First-principles data

Nb2WRh3Al6 (Cmmm) by hybrid DFT (HSE06) → electronic density of states near the Fermi level (within about 0.4 eV) 0.315 states/eV per atom, Hill shear modulus 95.93 GPa, isotropic Young's modulus in the Voigt–Reuss–Hill (VRH) scheme 246.4 GPa, frequency of the highest optical mode at Γ in the computed cell 400.4 cm-1, ΔE_mix vs. P4/mmm NbRhAl₂ and P4/mmm WRhAl₂ -8.213 meV per atom, Poisson's ratio (Voigt–Reuss–Hill average) 0.284
W2SeTe3 (Pmc21), sheet, 2 layers by HSE12s → computed band gap E_g 1.20 eV
Ge₇Si₃ (Cm), Vac(Ge)⁰ (site 2 of 7), supercell of 30 atoms, under silicon-rich conditions by DFT (PBEsol) → E_form 2.76 eV
Sr₂Cu (Pnma) by DFT (r2SCAN) → electronic density of states near the Fermi level (within about 0.4 eV) 0.795 states/eV per atom
SrScAgTe₃ (P2₁/m), Cu(Ag), 1-in-4 replacement by DFT (r2SCAN) → a 8.700 angstrom, unit-cell parameter b 4.314 angstrom, c-axis length 9.838 angstrom, mean distance between the dopant and its 6 nearest neighbours 2.761 angstrom, ΔV/V (per-atom volumes) -0.673 %
Y₆ZnSe₅ (C2/m), (010) surface, 6.1 Å thick by DFT (PBEsol) → E_vac − E_F 3.01 eV
LiTiIrSn (F4̄3m) by r2SCANh → optical transition energy (median) 4.215 eV
Fe₁₃Si₂ (C2/m), (001) surface, 14.0 Å thick by hybrid DFT (HSE06) (remark: doubtful: it includes the strain energy of another functional's geometry) → surface energy 1.93 J m-2
Pd₁₃Cu₃ (Amm2) by HISS → electronic density of states near the Fermi level (within about 0.4 eV) 0.708 states/eV per atom
NiAgCu₂Al₆ (Cm), (010) surface, 8.2 Å thick by DFT-LDA (remark: doubtful: it includes the strain energy of another functional's geometry) → surface energy 1.47 J m-2
Hf2CrIr (P4/mmm) by AM05 → total magnetic moment per atom 0.19 Bohr magnetons per atom
SrMgAg₅ (I4̄m2), (100) surface, 7.2 Å thick by hybrid DFT (HSE06) (remark: doubtful) → E_vac − E_F 3.86 eV
Pb₄CdS₅ (Immm), (100) surface, 8.2 Å thick by DFT-LDA (remark: doubtful: it includes the strain energy of another functional's geometry) → surface energy 0.60 J m-2
K₄MnCl₆ (potassium hexachloromanganate(II)) (Im3̄m) by PBEsol+DMFT → largest screened d-shell local moment in the paramagnetic phase 4.871 Bohr magnetons, max. instantaneous d moment 4.884 Bohr magnetons
TaNb₅In₂ (I4/mmm) by hybrid DFT (HSE06) → formation enthalpy -0.09 eV atom⁻¹
NiAg₇ (Fmmm) by hybrid DFT (HSE06) → computed band gap E_g 0.00 eV
La₂Cu₂Ga (Immm), (100) surface, 8.6 Å thick by hybrid DFT (HSE06) → E_vac − E_F 3.04 eV
TiNbO₄ (I4₁md), (110) surface, 4.7 Å thick by DFT (PBEsol) → computed band gap E_g 0.00 eV
TiTaRuAl₅ (P4/mmm) by PBEsol+SOC → mean atomic volume 15.1 A^3/atom
In₂GaAlAs₄ (Pm), P(As) (next to 1 Ga and 3 In), 1-in-16 replacement by DD-r2SCANH → computed largest eigenvalue gap in the neighborhood of the Fermi level 1.049 eV, computed gap between the highest occupied and lowest unoccupied levels 1.049 eV
NiRh₇Pd₂ (C2) by hybrid DFT (HSE06) (remark: doubtful: the cell isn't fully relaxed) → mean atomic volume 14.2 A^3/atom
half-Heusler NiMnSb (F-43m) by DFT (PBEsol) → electronic density of states near the Fermi level (within about 0.4 eV) 0.304 states/eV per atom, spin polarization near the Fermi level 66.64 %, maximum local spin moment 3.618 Bohr magnetons [expt.: ordered moment = 3.85 μB (half-Heusler, for Mn, spin moment only, XMCD sum rules)]
FeCo5Ga6 (Immm) by DFT (r2SCAN) → electronic density of states near the Fermi level (within about 0.4 eV) 0.401 states/eV per atom
InAl₂Ga₃Te₃Se₃ (Cm) by r2SCAN+D3(BJ) → m_h* (harmonic average over directions) 0.559 m₀, ΔE_mix vs. Cm InGa₅Te₃Se₃ and Cm InAl₅Te₃Se₃ -21.59 meV per atom